{"compound": "first transition state in the aqueous cleavage of the Hf-O bond of Hf(OH)3-OHf(OH)3 (a cluster model of HfO2) by HO2⁻ (keeping its O-O bond)", "system": "3 further explicit waters, etchant at 1 mol/L, a path on which the metal first binds the new group; at this point: Hf-O forms", "method": "B3LYP-D4/C-PCM", "Hf-O distance (bond to the leaving group) [Å]": 2.163, "magnitude of the imaginary frequency [cm-1]": 63, "Hf-O distance (forming bond) [Å]": 3.525, "angle between the forming bond and the bond to the leaving group [degrees]": 72}
{"compound": "first-order saddle point on the gas-phase potential energy surface for HfI4 + HOSiH2OSiH2OH → Hf(OSiH2OSiH2OH)I3 + HI", "system": "singlet path, step 1 of 2; path: proton relay through the neighboring OH; second reactant: a molecular model of a pair of neighbouring silanols; surface modeled: silica", "method": "ωB97X-D3(BJ)", "Hf-O distance (bond that the reaction forms) [Å]": 1.98, "Hf-O Mayer bond order (bond that the reaction forms)": 0.83, "H-I distance (bond that the reaction forms) [Å]": 2.12, "H-I Mayer bond order (bond that the reaction forms)": 0.37, "H-O distance (bond that the reaction forms) [Å]": 0.99, "H-O Mayer bond order (bond that the reaction forms)": 0.85}
{"compound": "gas-phase reaction HfCl4 + Si(OH)(NH2)3 → Hf(OSi(NH2)3)Cl3 + HCl", "system": "second reactant: a molecular model of a silanol on nitride; surface modeled: silicon nitride", "method": "ωB97X-D3(BJ)", "remark": "the new group bends back onto the metal, which a surface may not allow", "Hf-O distance (new bond in the first product) [Å]": 1.96, "Hf-O Mayer bond order (new bond in the first product)": 1.05, "Hirshfeld charge on the Hf in the first product [e]": 0.66}
{"compound": "HfH(CH3O)3···CH3OSiH2SiH3 product complex formed by gas-phase ligand exchange between Hf(CH3O)4 and Si2H6", "system": "singlet spin state", "method": "ωB97X-D3(BJ)", "Hf-O distance (bond that the reaction breaks) [Å]": 2.22, "Hf-O Mayer bond order (bond that the reaction breaks)": 0.36, "Si-H distance (bond that the reaction breaks) [Å]": 4.24, "Si-H Mayer bond order (bond that the reaction breaks)": 0.00, "Hf-H distance (bond that the reaction forms) [Å]": 1.88, "Hf-H Mayer bond order (bond that the reaction forms)": 0.97}
{"compound": "the transition state of the gas-phase reaction HfCp2Cl2 + HOSiH2OSiH2OH → Hf(OSiH2OSiH2OH)Cp2Cl + HCl", "system": "singlet path; path: proton relay through the neighboring OH; second reactant: a molecular model of a pair of neighbouring silanols; surface modeled: silica", "method": "ωB97X-D3(BJ)", "Hf-O distance (forming bond) [Å]": 2.11, "Hf-O Mayer bond order (forming bond)": 0.53, "H-Cl distance (forming bond) [Å]": 1.71, "H-Cl Mayer bond order (forming bond)": 0.39, "H-O distance (forming bond) [Å]": 1.27, "H-O Mayer bond order (forming bond)": 0.47}
{"compound": "gas-phase reaction Hf(CH3O)(MeCp)2(CH3) + HOSiH2OSiH2OH → Hf(OSiH2OSiH2OH)(MeCp)2(CH3) + CH3OH", "system": "second reactant: a molecular model of a pair of neighbouring silanols; surface modeled: silica", "method": "ωB97X-D3(BJ)", "Hf-O distance (reacting bond in the first reactant) [Å]": 1.95, "Hf-O Mayer bond order (reacting bond in the first reactant)": 1.03, "Hirshfeld charge on the Hf in the first reactant [e]": 0.56, "H-O distance (reacting bond in the second reactant) [Å]": 0.97, "H-O Mayer bond order (reacting bond in the second reactant)": 0.93}
{"compound": "gas-phase reaction HfI4 + SiH3OH → Hf(OSiH3)I3 + HI", "system": "second reactant: a molecular model of a lone silanol, in its smallest model; surface modeled: silica", "method": "ωB97X-D3(BJ)", "Hf-O distance (new bond in the first product) [Å]": 1.89, "Hf-O Mayer bond order (new bond in the first product)": 1.15, "Hirshfeld charge on the Hf in the first product [e]": 0.55, "H-I distance (new bond in the second product) [Å]": 1.61, "H-I Mayer bond order (new bond in the second product)": 0.99}
{"compound": "gas-phase reaction Hf(CH3O)3Cp + C6H5OH → Hf(OC6H5)(CH3O)3 + CpH", "system": "second reactant: a molecular model of a phenolic hydroxyl; surface modeled: an oxidised carbon mask, or a resist", "method": "ωB97X-D3(BJ)", "Hf-O distance (new bond in the first product) [Å]": 1.96, "Hf-O Mayer bond order (new bond in the first product)": 0.89, "Hirshfeld charge on the Hf in the first product [e]": 0.89, "H-C distance (new bond in the second product) [Å]": 1.11, "H-C Mayer bond order (new bond in the second product)": 0.92}
{"compound": "transition state of the gas-phase reaction Hf(CH3O)(MeCp)2(CH3) + C6H5OH → Hf(OC6H5)(MeCp)2(CH3) + CH3OH", "system": "singlet path; second reactant: a molecular model of a phenolic hydroxyl; surface modeled: an oxidised carbon mask, or a resist", "method": "ωB97X-D3(BJ)", "Hf-O distance (breaking bond) [Å]": 2.18, "Hf-O Mayer bond order (breaking bond)": 0.59, "H-O distance (breaking bond) [Å]": 1.20, "H-O Mayer bond order (breaking bond)": 0.44, "Hf-O distance (forming bond) [Å]": 2.41, "Hf-O Mayer bond order (forming bond)": 0.41}
{"compound": "third transition state in the aqueous cleavage of the Hf-O bond of Hf(OH)3-OZr(OH)3 (a cluster model of doped or mixed HfO2) by H2O2 (keeping its O-O bond)", "system": "3 further explicit waters, etchant at 1 mol/L, a path on which the metal first binds the new group; at this point: Hf-O forms and 2 H transfers", "method": "B3LYP-D4/C-PCM", "Hf-O distance (bond to the leaving group) [Å]": 2.182, "magnitude of the imaginary frequency [cm-1]": 800, "Hf-O distance (forming bond) [Å]": 2.151, "angle between the forming bond and the bond to the leaving group [degrees]": 165}
{"compound": "the first intermediate in the aqueous cleavage of the Hf-O bond of Hf(OH)3-OHf(OH)3 (a cluster model of HfO2) by HF2⁻", "system": "no further explicit waters, etchant at 1 mol/L, a path on which the metal first binds the new group; at this point: with the bond whole and a new group other than water on the metal", "method": "B3LYP-D4/C-PCM", "Hf-O distance (bond to the leaving group) [Å]": 1.989, "Hf-F distance (new bond) [Å]": 1.997, "angle between the new bond and the bond to the leaving group [degrees]": 99}
{"compound": "gas-phase proton-transfer reaction HfCl4 + HCOOH → Hf(HCOO)Cl3 + HCl", "method": "ωB97X-D3(BJ)", "Hf-O distance (new bond in the first product) [Å]": 2.16, "Hf-O Mayer bond order (new bond in the first product)": 1.11, "Hirshfeld charge on the Hf in the first product [e]": 0.69, "H-Cl distance (new bond in the second product) [Å]": 1.28, "H-Cl Mayer bond order (new bond in the second product)": 0.99}